Computed values

* IrAl (Pm-3m, cubic), Sb_Ir: DFT-r2SCAN Bader charge on Sb -0.62 e, Sb site moment, m(Sb) 0 μ_B, defect relaxation volume 12.4 Å3, minimum Sb-Al distance 2.71 angstrom, minimum Sb-Ir distance 3.00 angstrom
* α-cristobalite SiO2(101) with 4.9 single silanols per nm², Sb atom (in C4H9O2Sb; bonded to 2 O, and to O of the surface) of the adsorbed product of the step O-Sb(OEt)2* + H → O-Sb(OEt)(OCHMe)* + H2 (earlier: Sb(OEt)3 binds at O-H and loses OEt as EtOH), coverage 0.61 per nm²: r²SCAN on r²SCAN+rVV10 geometries (remark: the product may have lower forms; less sure, as electrons probably drifted into a level that the hole pulls down) Bader charge on Sb in the core-hole state, including the charge of the hole 2.24 e, local spin moment ms(Sb) with the core hole present 0.13 μ_B, ΔN_Bader of the adsorbate (core-hole state minus ground state, overestimates charge transfer) 0.21
* TiC (Fm-3m, cubic), Sb interstitial migration: DFT-r2SCAN Bader charge of Sb in the lowest-energy configuration -0.20 e, m_Sb, lowest-energy state 0 μ_B, relaxation volume Ω_rel of the lowest-energy state 27.5 Å3, shortest Sb-C distance in the lowest-energy state 2.14 angstrom, shortest Sb-Ti distance in the lowest-energy state 2.42 angstrom